Computed values

Formula & Space group & Theory & Result & experiment \\
\hline
tetragonal strontium rhodium hydride Sr$_2$RhH$_5$ & #107 & r2SCAN+rVV10 & mass density 4.34 g/cm3; E$_{compound}$ − E$_{competing}$ phases -9 meV atom⁻¹; E$_{coh}$ 3.35 eV per atom & Sr2RhH5 (fluorite-type metal lattice, Fm-3m): density 4.2 g/cm³ \\
KIF6 & R-3m & vdW-DF3-opt2 & mass density 3.59 g/cm3; E$_{compound}$ − E$_{competing}$ phases 7 meV atom⁻¹ & - \\
tetragonal rubidium gold fluoride Rb$_2$AuF & #140 & r2SCAN+rVV10 & mass density 5.48 g/cm3; E$_{compound}$ − E$_{competing}$ phases 93 meV atom⁻¹; E$_{coh}$ 3.09 eV per atom & - \\
sodalite-type AlPO$_4$ & #218 & r2SCAN+rVV10 & mass density 1.78 g/cm3; E$_{compound}$ − E$_{competing}$ phases 42 meV atom⁻¹; E$_{coh}$ 5.96 eV per atom & AlPO4 (berlinite, hexagonal, P3121): density 2.618 g/cm³ (X-ray) \\
orthorhombic Au$_2$Cd intermetallic & #71 & r2SCAN meta-GGA & mass density 15.31 g/cm3; E$_{compound}$ − E$_{competing}$ phases 13 meV atom⁻¹; E$_{coh}$ 2.80 eV per atom; DOS at the Fermi level 0.28 per eV per atom & - \\
cubic Sc$_2$TcAu intermetallic & #225 & DFT-LDA & mass density 9.56 g/cm3; DOS at the Fermi level 0.35 per eV per atom & - \\
trigonal platinum gold bromide PtAu$_2$Br$_6$ & #162 & rev-vdW-DF2 & mass density 7.66 g/cm3; DOS at the Fermi level 0.07 per eV per atom & - \\
hexagonal CsRh$_2$In$_9$ intermetallic & #191 & r2SCAN meta-GGA & mass density 7.53 g/cm3; E$_{compound}$ − E$_{competing}$ phases -22 meV atom⁻¹; E$_{coh}$ 3.14 eV per atom; DOS at the Fermi level 0.17 per eV per atom & - \\
ScMgP8 & C2 & DFT (PBEsol) & mass density 2.76 g/cm3; DOS at the Fermi level 0.29 per eV per atom & - \\
cubic tin fluoride SnF$_3$ & #225 & r2SCAN meta-GGA & mass density 3.54 g/cm3; E$_{compound}$ − E$_{competing}$ phases 36 meV atom⁻¹; E$_{coh}$ 4.04 eV per atom & - \\
tetragonal RbMgHF$_2$ & #123 & r2SCAN+rVV10 & mass density 3.71 g/cm3; E$_{compound}$ − E$_{competing}$ phases 20 meV atom⁻¹; E$_{coh}$ 3.85 eV per atom & - \\
hexagonal thallium niobium sulfide TlNbS$_2$ & #194 & r2SCAN meta-GGA & mass density 7.21 g/cm3; E$_{coh}$ 4.65 eV per atom; DOS at the Fermi level 0.40 per eV per atom & - \\
monoclinic manganese iridium sulfide MnIrS$_4$ & #14 & r2SCAN meta-GGA & mass density 7.32 g/cm3; E$_{compound}$ − E$_{competing}$ phases 109 meV atom⁻¹; E$_{coh}$ 4.24 eV per atom; DOS at the Fermi level 0.09 per eV per atom & - \\
LiPN2 & I-42d & r2SCAN meta-GGA & mass density 2.95 g/cm3; E$_{compound}$ − E$_{competing}$ phases -212 meV atom⁻¹; E$_{coh}$ 4.60 eV per atom & - \\
hexagonal YCuSn intermetallic & #186 & r2SCAN meta-GGA & mass density 6.98 g/cm3; E$_{compound}$ − E$_{competing}$ phases -73 meV atom⁻¹; DOS at the Fermi level 0.12 per eV per atom & - \\
C15 NbBe$_2$ & - & r2SCAN meta-GGA & mass density 5.29 g/cm3; E$_{compound}$ − E$_{competing}$ phases 20 meV atom⁻¹; E$_{coh}$ 4.89 eV per atom; DOS at the Fermi level 0.46 per eV per atom & density 5.279 g/cm³ (X-ray density) \\
monoclinic beryllium titanium oxide BeTiO$_3$ & #9 & r2SCAN meta-GGA & mass density 2.96 g/cm3; E$_{coh}$ 6.47 eV per atom & - \\
orthorhombic AgAl$_2$ intermetallic & #63 & r2SCAN meta-GGA & mass density 5.38 g/cm3; E$_{coh}$ 3.26 eV per atom; DOS at the Fermi level 0.425 per eV per atom & - \\
tetragonal potassium lithium beryllium fluoride KLiBe$_2$F$_6$ & #122 & r2SCAN+rVV10 & mass density 2.38 g/cm3; E$_{compound}$ − E$_{competing}$ phases 10 meV atom⁻¹; E$_{coh}$ 4.97 eV per atom & - \\
trigonal SrCa$_2$Bi$_2$ intermetallic & #164 & DFT (PBEsol) & mass density 5.28 g/cm3 & - \\
orthorhombic sodium copper silver antimonide Na$_4$CuAgSb$_2$ & #38 & r2SCAN+rVV10 & mass density 4.25 g/cm3; E$_{compound}$ − E$_{competing}$ phases 18 meV atom⁻¹; E$_{coh}$ 2.56 eV per atom & - \\
hexagonal potassium calcium bismuth fluoride KCaBiF$_6$ & #174 & r2SCAN meta-GGA & mass density 5.37 g/cm3; E$_{coh}$ 4.43 eV per atom & - \\
YbRu2As2 & I4/mmm & r2SCAN meta-GGA & mass density 9.89 g/cm3; E$_{coh}$ 4.83 eV per atom; DOS at the Fermi level 0.449 per eV per atom & - \\
hexagonal rubidium yttrium telluride RbYTe$_2$ & #194 & r2SCAN+rVV10 & mass density 4.85 g/cm3; E$_{compound}$ − E$_{competing}$ phases -137 meV atom⁻¹; E$_{coh}$ 4.20 eV per atom & - \\